r²SCAN run on Σ21 (111) twist grain boundary in fcc Cu finished: shortest Cu–Cu interatomic distance = 2.34 Å